NiAs-type MgSe, (10-10) face, thickness t = 10.0 Å | WC (remark: doubtful: it includes the strain energy of another functional's geometry) | surface energy: 0.68 J/m²
Cd2Mn3O8 (C2/m), (110) surface, 10.0 Å film | PBEsol (remark: not the ground state) | ionization potential: 5.31 eV
La2RhAl4Ge2 (I4/mmm) | PBEsol | bulk modulus: 87 GPa
Y3Te2Se (I4/mmm), (110) face, thickness t = 8.9 Å | HSE06 (remark: doubtful: it includes the strain energy of another functional's geometry) | surface energy: 0.42 J/m²